When WMo₃S₈ (P6̄m2, no. 187) (under uniaxial strain of +0.75% in the [112̄0] direction) is calculated with PBE+D3(BJ), the hole effective mass mh* harmonically averaged over directions is 0.697 m_0, the strain energy is 0.657 meV atom⁻¹ and the axial stress under uniaxial loading (tensile positive) is 1.685 GPa. We ran rVV10 on In₃AlP₄ (Cm, no. 8) and found that its hole effective mass mh* harmonically averaged over directions is 0.155 m_0. When MgVAsO₆ (Cm, no. 8) is calculated with r²SCAN (remark: doubtful), the hole effective mass mh* harmonically averaged over directions is 4.167 m_0. When HgMg2SeTe2 (P3m1) is calculated with GGA-PBEsol, the hole effective mass mh* harmonically averaged over directions is 0.134 m_0.